[HISS] alpha-quartz SiO2 (No. 154), complex formed by substitutional C on the O site and an O vacancy, N↑ − N↓ equivalent to 1 μB at q = -1 and 0 μB at q = -2 (remark: such values missed their lab check): vertical PL energy, conduction band electron captured by the defect at q = -1 = 0.23 eV, vertical photoionisation energy for electron release from charge state -2 = 3.45 eV, vertical emission energy for radiative hole capture at charge state -2 = 5.52 eV, Franck-Condon photoionization energy for hole release from charge -1 = 8.75 eV
[r2SCAN] amorphous In-Zn mixed oxide with a molar In-to-Zn ratio of 1:2, Zn atom (bonded to 4 O; 2.87 Å from the defect) at an O vacancy (charge 0; the missing O was bonded to 3 Zn; nearest metals Zn at 1.5 Å, Zn at 1.7 Å, Zn at 1.7 Å, Zn at 2.9 Å and Zn at 3.2 Å) (remark: such values missed their lab check; a learned potential made the glass): ⁶⁷Zn quadrupolar coupling constant C_Q = -21.3 MHz, asymmetry parameter of the nuclear quadrupole interaction = 0.28
[r2SCAN+rVV10] (2×1)-reconstructed bare diamond(100) surface with unbuckled dimers, Cl atom (bonded to Hf; Cl-Hf 2.35 Å) of intact adsorbed HfCl4, adsorbed at an areal density of 0.99/nm² (remark: a lower magnetic state wasn't used): height h above the top non-H atom of the adsorbate-free slab = 4.5 Å
[ωB97M-V/SMD//B3LYP-D4] fourth first-order saddle point for rupture of the Si-N bond of the SiF3-NHSiH3 cluster (a model of silicon nitride) by OH⁻ in aqueous solution, 6 further explicit waters, etchant at 1 mol/L, associative path; at this point: Si-N breaks: Si-N WBO (bond to leaving group) = 0.07, IAO partial charge of the central Si = 1.97 e, charge of the departing N atom in the intrinsic atomic orbital basis = -1.01 e
[HSE06 on r2SCAN geometries] Al-doped CdTe (F-43m, 4.5×10²⁰ cm⁻³, 3.12% of Cd sites substituted), ordered neutral dopants, r2SCAN+rVV10 lattice parameters of the pristine host, spin-orbit coupling neglected (remark: this method missed its lab check; the sampled k-points may miss some valleys): blue shift of the absorption edge of the undoped host at the same electron concentration in jellium = 1.110 eV, electron optical effective mass (undoped host, same electron concentration, jellium background) = 0.338 m0, unscreened ħω_p (undoped host, same electron count, jellium background) = 1.36 eV
[r2SCAN] bromellite (BeO), complex formed by substitutional B on the Be site and substitutional B on the Be site, charge -2, C1 symmetry, local vibrational mode: the highest of 2, shared by the defect's B and B (remark: its lab check passed, but had no case like this): isotopic shift of the harmonic frequency on replacing both ¹¹B atoms of the defect with ¹⁰B = 61.4 1/cm, ¹⁶O → ¹⁸O isotope shift of the harmonic frequency for an O atom 1.39 Å from the defect B atom = -5.2 1/cm
[LAK on r2SCAN geometries] amorphous 3:2:1 indium-gallium-zinc oxide, O atom (bonded to 1 In, 1 Ga and 1 Zn at 1.83 to 2.03 Å), quenched structure 7, no defects (remark: such values missed their lab check; a learned potential made the glass): nuclear quadrupole coupling constant C_Q of ¹⁷O = 4.98 MHz
[HSE06] rutile TiO2 (No. 136), complex formed by substitutional F on the O site and substitutional F on the O site, charge +1, spin 1/2, about C1 symmetry, nucleus: F with 3 Ti at 2.12 to 2.14 Å, part of the defect, 6.78 Å from the atom with the most spin (remark: this charge is never the stable one; in a test radical the isotropic part was over 25% off the all-electron value): principal value of A(¹⁹F) with the smallest magnitude = -0.20 MHz, principal fluorine-19 hyperfine coupling of intermediate magnitude = -0.33 MHz, largest-magnitude principal value of the ¹⁹F hyperfine tensor = 0.49 MHz, core contribution to the ¹⁹F Fermi-contact hyperfine coupling = 0.01 MHz
[r2SCAN] Ga-doped wurtzite CdS (P6₃mc) with Ga on 2.78% of the Cd sites (5.5×10²⁰ cm⁻³), ordered neutral dopants, r2SCAN+rVV10 lattice parameters of the pristine host, spin-orbit coupling neglected (remark: not checked against measurements): EF − EC (rigid-band approximation, undoped host at the same electron concentration) = 0.946 eV, rigid-band density of states at the Fermi level of the undoped host at the same electron concentration = 1.3e+21 per eV per cm³
[PBEsol on rescaled r2SCAN geometries] cubic PtAl2 (No. 225), freestanding [110]-oriented nanowire, 1.46 nm in diameter,, periodic Al27Pt14 cell of 41 atoms, current parallel to the wire, at 300 K (remark: not checked against measurements): ballistic-limit conductance (chemical potential shift Δμ = -0.2 eV) = 9.64 G₀, ballistic-limit conductance (chemical potential shift Δμ = -0.1 eV) = 9.89 G₀, ballistic-limit conductance (chemical potential shift Δμ = +0.1 eV) = 9.46 G₀, ballistic-limit conductance (chemical potential shift Δμ = +0.2 eV) = 10.9 G₀
[optB86b-vdW] bilayer of GaSe-type GaInS2 (S-In-Ga-S from the bottom) on SnSe2 in AbC BaaB stacking, stacking listed bottom to top, anions in uppercase, layers strained to a common in-plane lattice constant (remark: not checked against measurements): potential step (top vacuum minus bottom vacuum) = 244.5 mV, rigid-layer shear (C) mode frequency = 14.0 1/cm, LB mode frequency (rigid-layer approximation) = 26.2 1/cm
[r2SCAN molecular dynamics] bare Cu(111), one impact of a neutral 50 eV Ar atom, incident at 30° from the normal, on a line that passes 0.53 Å from Cu at the top and 1.92 Å from Cu at the top, slab at 0 K, depths below the host's highest atom, negative above it (remark: one trajectory, not a mean): kinetic energy (KE) of the substrate atoms at a simulation time of 149.7 fs = 10.11 eV, kinetic energy (KE) of the substrate atoms at a simulation time of 526.4 fs = 5.09 eV
[DD-r2SCAN] zinc-blende InP, substitutional Fe on the In site, lowest formation energy configuration for each q: ΔV_rel (q = -1, EF = EV) = -11.6 Å^3, relaxation volume ΔV_rel of the -1 charge state, Fermi energy at the conduction band edge = -25.6 Å^3, dΔE_f/dε for (001) in-plane biaxial strain (positive in tension), q = -1, εF = 0 at the VBM = 47 meV/%, first derivative of the defect formation energy with respect to tensile strain, [110] uniaxial stress, q = -1, Fermi level pinned at the top of the valence band = 23 meV/%
[harmonic transition-state theory on r2SCAN+rVV10//rev-vdW-DF2] the reaction Rh(MeCp)(chd)* → Rh(chd)* + (MeCp)* on Rh(111) precovered with 10.2 H per nm², 1.57 nm² cell, chd: 1,3-cyclohexadiene (remark: the same calculation in rev-vdW-DF2 missed its lab check on clean surfaces' barriers; the path may rise further; any barrier to entering the layer is left out; only an estimate, as no saddle converged; the slab's lower magnetic state isn't used; may be too fast, as any rise to the separated fragments isn't counted): log10 of the reactive uptake coefficient at 300 °C, excluding site blocking by the layer = 0.0
[harmonic transition-state theory on r2SCAN+rVV10//rev-vdW-DF2] reaction AlH3(N(CH3)3)* → AlH3* + N(CH3)3* on Al/Ni-terminated NiAl(110) precovered with 3.0 Me-amd per nm², 1.64 nm² cell, Me-amd: N,N'-dimethylacetamidinate (remark: the same calculation in rev-vdW-DF2 missed its lab check on clean surfaces' barriers; getting through the layer probably has a higher barrier; may be too fast, as any rise to the separated fragments isn't counted): log10 k_fwd (s⁻¹) at 200 °C = 8.8, log10 k_fwd (s⁻¹) at 300 °C = 9.1, log10 k_fwd (s⁻¹) at 400 °C = 9.2, log10 of the reactive uptake coefficient at 300 °C, excluding site blocking by the layer = -3.4
[RPBE on rescaled r2SCAN geometries] W (Pm-3n), I trapped at a vacancy, the lowest of the inequivalent W sites (remark: not checked against measurements; the small cell strains the interstitial, raising its energy): log10 of the vacancy-to-host-atom ratio at which half of the iodine is trapped at 100 °C = -135.3, log10 of the vacancy-to-host-atom ratio at which half of the iodine is trapped at 400 °C = -74.9, log10 of the vacancy-to-host-atom ratio at which half of the iodine is trapped at 800 °C = -46.8
[transition-state theory on RPBE//r2SCAN+rVV10] GaAs(110) (clean surface), etch step SOCl2(g) → Cl (on 1 Ga) + SOCl (on 1 As) (SOCl2 breaking its S-Cl bond), 1.35 nm² surface cell (remark: not checked against measurements; a lower path may exist): base-10 logarithm of the reaction rate in s⁻¹ per unoccupied site, starting from the gaseous reactant at 1 Torr and 600 °C = -1.2
[r2SCAN] interstitially incorporated Ni in amorphous La2Si2O7, defect charge +1, ensemble average over cells (remark: a learned potential made the glass): Bader charge of Ni in the initial-state minimum before the hop = 0.69 e, total magnetic moment in the initial state of migration = 1 μ_B, dNN(Ni) in the initial state of migration = 1.85 Å, elastic strain energy of the glass network at the start of migration = 0.97 eV
[ωB97M-V//ωB97X-D3(BJ)] the gas-phase dissociation VCpF → VF + Cp (remark: not checked against measurements): bond dissociation energy (BDE) at 0 K = 4.55 eV
[LAK on r2SCAN geometries] amorphous In-Zn mixed oxide with a molar In-to-Zn ratio of 2:1, O atom (bonded to 1 In and 3 Zn; 3.51 Å from the defect) at an O vacancy (charge 0; the missing O was bonded to 3 In; nearest metals In at 1.3 Å, In at 1.7 Å, In at 3.4 Å, Zn at 3.5 Å and In at 3.5 Å) (remark: such values missed their lab check; a learned potential made the glass; the structure isn't a minimum in HSE06; it may ionize in a larger cell; includes a lasting rearrangement of the glass): nuclear quadrupole coupling constant C_Q of ¹⁷O = -2.27 MHz
[ωB97X-D3(BJ)] reactant complex of the gas-phase protolysis CuI + (CH3)2NNH2 → Cu(CH3N(CH3)NH) + HI, in the singlet electronic state: scissile Cu–I bond distance = 2.38 Å, Mayer bond order of the Cu–I bond broken in the reaction = 1.03, scissile H–N bond distance = 1.02 Å, Mayer bond order of the H–N bond broken in the reaction = 0.95, copper–nitrogen distance for the bond that the reaction forms = 1.97 Å, bond order (Mayer) of the Cu–N bond formed on going from reactants to products = 0.53
[RPBE//r2SCAN+rVV10] hydroxylated (-111) surface of monoclinic HfO2, bearing 2.3 terminal and 2.3 bridging OH groups per square nanometre, reaction O-H* + MoOCl4 → O-MoOCl3* + HCl (first ligand exchange), 1.31 nm² surface cell (remark: not checked against measurements; a surface atom is also pulled from its site): reaction energy ΔE, separated reactants → separated products, at the most favorable site found = -0.08 eV
[r2SCAN+rVV10] hexagonal MoTe2, Ta at an interstitial site (remark: the spin is unsure; a lower state may be missing): number of unpaired electrons in the 0 charge state = 1, number of unpaired electrons in the -1 charge state = 0.0, Ta site-projected magnetic moment inside the PAW augmentation sphere, defect charge 0 = 0.11 μ_B
[RPBE on rescaled r2SCAN geometries] trigonal Ta2N (No. 164), free-standing (10-10) slab, 0.71 nm thick,, 8 atomic planes thick, tantalum outermost on each side, initially 0.89 Å from the tantalum plane beneath, conduction along [0001] at 300 K (remark: not checked against measurements; functionals differ widely on its moments): G_ball/W = 7.06 G₀/nm, Sharvin conductance per unit area = 0.764 ×10¹⁵ S/m², area-normalized ballistic conductance relative to bulk = 0.855, bulk-normalized conductivity (CRTA, same τ as bulk) = 0.401
[DD-PBE0 on HSE06 geometries] 4H-SiC, Mo at an interstitial site, 4H polytype, charge +3, spin 3/2, about C3v symmetry, nucleus: Si with 4 C at 1.87 to 1.88 Å, 3.97 Å from the atom with the most spin, mean of 3 alike (remark: the ground state is unsure; the isotropic part lacks core polarization): isotropic hyperfine constant a(²⁹Si) = 4.47 MHz, ²⁹Si anisotropic HFCC A_aniso (A∥ = A_iso + 2A_aniso) = 0.13 MHz
[rev-vdW-DF2] SiCl* on Si/Ti-terminated Ti5Si3(0001), surface cell area 1.44 nm² (remark: the program warned about an electronic state): WF at 0.7 per nm² = 4.78 eV, average Bader charge per adsorbate at a coverage of 0.7 nm⁻² = -0.94 e, WF at 2.1 per nm² = 4.63 eV, average Bader charge per adsorbate at a coverage of 2.1 nm⁻² = -0.73 e, WF at 11.1 per nm² = 5.30 eV, average Bader charge per adsorbate at a coverage of 11.1 nm⁻² = -0.26 e
[binary-encounter-Bethe (BEB) theory on G0W0 levels//ωB97X-D3(BJ)] gaseous AlCl, name: aluminium monochloride (remark: not checked against measurements): total EI cross section (70 eV) = 7.07 Å², total EI cross section (100 eV) = 6.47 Å², total EI cross section (200 eV) = 4.71 Å², total EI cross section (500 eV) = 2.59 Å², total EI cross section (1000 eV) = 1.52 Å²
[HSE06 ΔSCF on r2SCAN+rVV10 geometries] (2×1)-reconstructed Si(100) surface with each dimer atom capped by one H, surface Si atom (bonded to H and 2 Si, and to O of the adsorbate; 0.1 Å above the adsorbate-free surface's top heavy atom) beside reacted MoOCl4 (split into Cl4Mo (on H) and O (on Si)), adsorbed at an areal density of 0.85/nm² (remark: its lab check passed, but had no case like this; other products may be lower): EB(Si 2p3/2) (adsorbate-free surface E_vac = 0, calibrated to one experimental line) = 105.07 eV, EB(Si 2p3/2) − EB(substrate Si 2p3/2) = 1.15 eV
[HISS] an O vacancy with added Cl near the interface of Al2O3 on Al0.25Ga0.75N(0001), 0.8 Å into the amorphous Al2O3 from interface 1, the Ga face, (0001), of Al0.25Ga0.75N against Al2O3 (remark: one site in one model; not checked against measurements): binding energy of Cl relative to a free Cl atom (positive if bound), charge state +1 before and after binding = 3.01 eV, Cl binding energy Eb (free-atom reference, positive if bound, EF at the Al0.25Ga0.75N CBM) = 1.26 eV
[r2SCAN] a-InGaZnO4 model prepared by cooling at 3 K/ps, In atom (bonded to 5 O; 3.64 Å from the defect) at interstitial H (charge +1; as a hydroxyl; nearest metals Zn at 2.3 Å, Zn at 2.4 Å, Zn at 2.5 Å, Ga at 2.6 Å and In at 2.9 Å) (remark: such values missed their lab check, which had only other elements; a learned potential made the glass; includes a lasting rearrangement of the glass): quadrupole coupling constant C_Q of ¹¹⁵In = -251 MHz, asymmetry parameter of the nuclear quadrupole interaction = 0.34
[PBEsol ΔSCF on r2SCAN+rVV10 geometries] hydroxylated bixbyite In2O3(111), with 3.4 bridging OH per nm², C atom (in C5H7O2; bonded to H and 2 C) of reacted acetylacetone (enol) (split into C5H7O2 (on In) and H (on O)), coverage 0.56 per nm² (remark: not checked against measurements; other products may be lower): C 1s core-level shift (CLS) referenced to the C with H and 2 C as bonded neighbors in an isolated Hacac molecule = -1.52 eV
[HSE06] monoclinic ZrO2, substitutional As on the O site, O site with 3 Zr ligands, mean bond length 2.09 Å, net spin moment 1 μB when the charge is 0 and 0 μB when it is -1 (remark: it has rearranged away from the named sites; one charge is never the lowest (negative U)): offset ΔQ of the potential energy curve minima for charge states 0 and -1 = 2.23 amu^½ Å, largest single-atom relaxation between charge states 0 and -1 = 0.16 Å